Computed values

Task: estimate the GGA-PBE result for Ca9SnGe2O3 (P-3m1, #164).
Answer: formation energy -1.59 eV/atom

Q: What does PET-OMat-S (machine-learned potential) give for the (110) facet of CoCu3 (Pmmm, #47) (4.1 Å thick film)?
A: The surface energy is 1.54 J m⁻².

Task: estimate the r2SCAN meta-GGA result for a neutral vacancy on the Nb sublattice (V_{Nb}) in TiNbCo4 (F-43m, #216) (24-atom supercell, referenced to the pure elements) (remark: doubtful: it includes the strain energy of another functional's geometry).
Answer: formation energy E_f 2.04 eV

Q: What does rev-vdW-DF2 give for a neutral Os-on-As antisite in LaOs4As12 (Im-3) (34-atom cell)?
A: The N(E) within ~0.4 eV of EF is 0.214 states/eV per atom.

Task: estimate the DFT-LDA result for Ga5PAs4 (R3m, #160) (remark: doubtful: it includes the strain energy of another functional's geometry).
Answer: formation energy -0.32 eV/atom

Task: estimate the HSE06@PBE result for the (100) facet of InGaSeTe (C2, #5) (4.2 Å thick film).
Answer: calculated minimum direct band gap 2.145 eV

Q: What does PET-OMat-S+D3(BJ) (machine-learned potential) give for In2TeSe (R3m, #160)?
A: The cell volume per atom is 32.3 A^3/atom.

Q: What does GGA-PBE give for the (010) facet of marcasite-type CoTe2 (15.7 Å thick film)?
A: The surface energy is 0.32 J m⁻².

Task: estimate the DFT-LDA result for the (10-10) facet of Ta2NbC3 (P-3m1, #164) (8.1 Å thick film).
Answer: surface energy 3.86 J m⁻²

Task: estimate the HSE06@PBE result for a (110) film of HgTe (about 7 Å thick, with Se for the outermost Te).
Answer: EA 4.82 eV

Task: estimate the GGA-PBE result for Se substituting for S (site 2 of 4) in GeSb2S4 (R3m) (1 in 16).
Answer: calculated largest gap near EF 0.263 eV and calculated E_LUMO − E_HOMO 0.263 eV

Q: What does AM05 give for a (001) film of Zr2N2O (ca. 8 Å thick, in the ordered crystal's own setting)?
A: The calculated bandgap is 1.66 eV.

Q: What does GGA-PBE give for the (11-20) surface of layered LiCoO2 (R-3m) (8.4 Å film) (remark: doubtful: it includes the strain energy of another functional's geometry)?
A: The surface energy is 2.10 J m⁻².

Q: What does optB88-vdW give for a Cl substitutional on Te (Cl_{Te}) (site 3 of 4) in MoTe4Br (P-1, #2) (1/16 substitution)?
A: The highest spin magnetic moment among all atomic sites is 0.318 μB.

Task: estimate the GGA-PBEsol result for neutral antisite Ge on the Pd sublattice (Ge_{Pd}) in Heusler LiPd2Ge (Fm-3m, #225) (32-atom supercell, referenced to the pure elements) (remark: doubtful).
Answer: formation energy E_f 1.08 eV

Task: estimate the PET-OMAD-S (machine-learned potential) result for a neutral vacancy on the Sn sublattice (V_{Sn}) in SnGe4Si (C2, #5) (24-atom supercell, referenced to the pure elements).
Answer: formation energy E_f 1.89 eV

Q: What does DFT-LDA give for Pb2ZrTiO6 (Amm2, #38)?
A: The harmonic mean of the directional hole effective masses is 0.526 m0.

Q: What does PBEsol0 give for the (11-20) facet of InAlSbAs (P3m1, #156) (10.9 Å thick film)?
A: The calculated minimum direct band gap is 1.992 eV.

Task: estimate the GGA-PBEsol result for a Sb substitutional on Si (Sb_{Si}) in tetragonal Pt2Si (1/8 substitution).
Answer: lattice parameter a 3.931 Å, c 6.143 Å, mean distance between the dopant and its 8 nearest neighbours 2.627 Å and lattice volume change on a per-atom basis 3.416 %

Task: estimate the PET-OMat-S (machine-learned potential) result for Ni2GeSi (P21/m, #11).
Answer: bulk elastic modulus 146 GPa

Task: estimate the rSCAN result for the (100) surface of Ti2SiGe (Pmn21) (3.7 Å film).
Answer: N(E) within ~0.2 eV of EF 0.727 states/eV per atom

Task: estimate the r2SCAN meta-GGA result for the (11-20) surface of PbHgS2 (R3m) (6.1 Å film).
Answer: EA 3.90 eV

Task: estimate the GGA-PBE result for the (001) surface of CaWO4 (I41/a) (5.8 Å film).
Answer: average nearest-neighbor distance 1.892 Å, vertical distance between the film's topmost and bottommost nuclei 4.733 Å and minimum distance between any two atoms 1.779 Å

Q: What does GGA-PBEsol give for the (0001) facet of ReFe3 (P63/mmc, #194) (8.1 Å thick film)?
A: The work function φ is 5.05 eV.